First-principles data

| compound | symmetry | functional | result |
|---|---|---|---|
| NiPt9Sn2 | P4/mmm | r2SCAN | site moments (Ni) 1.37 μB |
| ZnCrSi4O10 | P4/ncc | r²SCAN+U | net magnetic moment 0.00 μB per atom |